First-principles data

Hf2AgN (P63/mmc) / DFT-PBEsol / mean atomic volume 15.7 Å^3/atom